PBE+D3(BJ) predicts that an ultrathin sheet of Sb<sub>4</sub>As<sub>3</sub>Br<sub>3</sub> [No. 12] (1L) has a density of states within about 0.2 eV of the Fermi energy of 0.116 states/eV per atom. DFT-PBE predicts that the (001) surface of Ta2Mo [Fmmm] (6.8 Å film) has a density of states within about 0.2 eV of the Fermi energy of 1.171 states/eV per atom. DFT-PBE gives the (100) surface of Zr<sub>2</sub>Au [No. 139] (8.3 Å thick film) a density of states within about 0.2 eV of the Fermi energy of 1.065 states/eV per atom. DFT (LDA) predicts that the (101) surface of ThCr2Si2-type BaRu2As2 [I4/mmm] (11.8 Å film) has a density of states within about 0.2 eV of the Fermi energy of 0.673 states/eV per atom. DFT (LDA) predicts that NiCu2 [C2/m] has a density of states within about 0.2 eV of the Fermi energy of 0.723 states/eV per atom. DFT-r2SCAN predicts that the (100) surface of ZrMoIr<sub>2</sub>Si<sub>2</sub> [No. 31] (3.8 Å thick film) has a density of states within about 0.2 eV of the Fermi energy of 0.733 states/eV per atom. PW91 predicts that B33 ZrNi [No. 63] has a density of states within about 0.2 eV of the Fermi energy of 0.695 states/eV per atom and a mean Fermi velocity ⟨v<sub>F</sub>⟩ of 3.143 10⁵ m/s. DFT-PBEsol predicts that ThCu2 [P6/mmm] has a density of states within about 0.2 eV of the Fermi energy of 0.695 states/eV per atom and a mean Fermi velocity ⟨v<sub>F</sub>⟩ of 4.157 10⁵ m/s. AM05 predicts that the (111) surface of fluorite-type NiSi<sub>2</sub> (15.7 Å thick film) has a density of states within about 0.2 eV of the Fermi energy of 0.333 states/eV per atom. DFT-PBE predicts that HfTaN<sub>2</sub> [No. 187] has a density of states within about 0.2 eV of the Fermi energy of 0.316 states/eV per atom and a mean Fermi velocity ⟨v<sub>F</sub>⟩ of 5.035 10⁵ m/s. PW91 predicts that a (001)-oriented film of Nb<sub>3</sub>Au<sub>2</sub> (ca. 8 Å thick, outermost gold exchanged for cadmium) has a density of states within about 0.2 eV of the Fermi energy of 0.922 states/eV per atom. DFT-PBE gives the (100) surface of rutile VO2 [P42/mnm] (11.3 Å film) a density of states within about 0.2 eV of the Fermi energy of 0.639 states/eV per atom. r2SCAN+SOC gives the (11-20) surface of Li4Ag2PbBi [R3m] (7.1 Å film) (remark: doubtful) a density of states within about 0.2 eV of the Fermi energy of 0.323 states/eV per atom. DFT-PBE predicts that the (100) surface of WMoSi<sub>4</sub> [No. 12] (7.8 Å thick film) has a density of states within about 0.2 eV of the Fermi energy of 0.539 states/eV per atom. DFT-PBE predicts that CuZnSe<sub>2</sub> [No. 160] has a density of states within about 0.2 eV of the Fermi energy of 0.523 states/eV per atom, a mean Fermi velocity ⟨v<sub>F</sub>⟩ of 4.214 10⁵ m/s, a Hill shear modulus of 16.43 GPa, an E<sub>Hill</sub> of 44.83 GPa, a second-order elastic constant C<sub>11</sub> of 81.56 GPa and a second-order elastic constant C<sub>12</sub> of 42.72 GPa. DFT-PBE predicts that TaNbP<sub>2</sub> [No. 44] has a density of states within about 0.2 eV of the Fermi energy of 0.184 states/eV per atom. DFT-PBE predicts that the (11-20) surface of CoAuIn<sub>4</sub> [No. 166] (4.5 Å thick film) has a density of states within about 0.2 eV of the Fermi energy of 0.709 states/eV per atom. DFT-PBEsol predicts that the (010) surface of Ga-I (19.1 Å thick film) has a density of states within about 0.2 eV of the Fermi energy of 0.433 states/eV per atom. DFT (LDA) predicts that the (10-10) surface of Ba2TiNbS6 [P-3m1] (11.5 Å film) has a density of states within about 0.2 eV of the Fermi energy of 0.108 states/eV per atom. DFT-PBEsol gives the (11-20) surface of hcp Re [No. 194] (6.9 Å thick film) a density of states within about 0.2 eV of the Fermi energy of 0.906 states/eV per atom. DFT-PBE predicts that the (110) surface of HfZr<sub>2</sub>Ti<sub>2</sub>N<sub>5</sub> [No. 139] (6.7 Å thick film) has a density of states within about 0.2 eV of the Fermi energy of 0.397 states/eV per atom. SCAN gives ZrMo<sub>2</sub>S<sub>6</sub> [No. 8] a density of states within about 0.2 eV of the Fermi energy of 0.561 states/eV per atom. DFT-PBEsol gives the (010) surface of PdNiSi [No. 38] (22.5 Å thick film) a density of states within about 0.2 eV of the Fermi energy of 0.299 states/eV per atom. DFT-r2SCAN predicts that VMnB<sub>2</sub> [No. 38] has a density of states within about 0.2 eV of the Fermi energy of 0.352 states/eV per atom, a mean Fermi velocity ⟨v<sub>F</sub>⟩ of 3.167 10⁵ m/s, a spin polarisation in the vicinity of the Fermi level of 25.49 % and a maximum local spin moment of 2.404 Bohr magnetons. DFT-PBE gives the (100) surface of Sc2Ni2Sn [P4/mbm] (10.7 Å film) a density of states within about 0.2 eV of the Fermi energy of 0.590 states/eV per atom. DFT-r2SCAN predicts that Zr<sub>2</sub>TiNbN<sub>4</sub> [No. 12] has a density of states within about 0.2 eV of the Fermi energy of 0.373 states/eV per atom. DFT (LDA) gives the (101) surface of gamma-TiAl [P4/mmm] (4.6 Å film) a density of states within about 0.2 eV of the Fermi energy of 1.635 states/eV per atom. r2SCAN+SOC predicts that the (110) surface of HfPdBi [No. 107] (11.9 Å thick film) has a density of states within about 0.2 eV of the Fermi energy of 0.627 states/eV per atom. DFT-r2SCAN gives the (11-20) surface of IrPd [R-3m] (6.8 Å film) a density of states within about 0.2 eV of the Fermi energy of 1.596 states/eV per atom. DFT-PBEsol predicts that the (11-20) surface of Hf<sub>4</sub>Al<sub>2</sub>CN [No. 164] (8.0 Å thick film) has a density of states within about 0.2 eV of the Fermi energy of 0.636 states/eV per atom. optB86b-vdW predicts that B2 RhAl has a density of states within about 0.2 eV of the Fermi energy of 0.291 states/eV per atom and a mean Fermi velocity ⟨v<sub>F</sub>⟩ of 5.453 10⁵ m/s. DFT (LDA) predicts that Ti<sub>2</sub>SiGe [No. 12] has a density of states within about 0.2 eV of the Fermi energy of 0.523 states/eV per atom.